* Cu₂GeS₃ (Imm2): r2SCAN theoretical density 4.474 g/cm^3, mean NN distance 2.247 Å, cell length a 3.749 Å, lattice constant b 11.10 Å, c-axis lattice parameter 5.276 Å, d_min(Cu–any atom) 2.273 Å; vs measured: Cu2GeS3 (β, cubic, F-43m): density = 4.45 g/cm³ (experimental)
* ordered K₀.₅Na₀.₅CuTe₀.₅Se₀.₅ (C2/m): HSE06 theoretical density 4.461 g/cm^3, mean NN distance 2.731 Å, cell length a 19.74 Å, lattice constant b 4.311 Å, c-axis lattice parameter 7.472 Å, β angle of the conventional unit cell 112.1 degrees
* Rb₃K₃OTe₂ (Fmm2): r2SCAN theoretical density 3.316 g/cm^3, mean NN distance 2.838 Å, cell length a 10.74 Å, lattice constant b 11.04 Å, c-axis lattice parameter 10.89 Å, mean Rb NN distance 2.619 Å
* cubic double perovskite Sr₂AlNbO₆, (001) plane strained biaxially by +2%: r2SCAN theoretical density 5.356 g/cm^3, mean NN distance 2.097 Å, minimum distance from O to its nearest neighbors 1.873 Å, maximum distance from O to its first-shell neighbors 2.008 Å, (001) out-of-plane strain -1.358 %